According to HSE06+D3(BJ), C8H6N2O2S4 (space group P-1) has a calculated lowest direct bandgap of 1.906 eV and a harmonic mean of the directional hole effective masses of 0.767 m_e.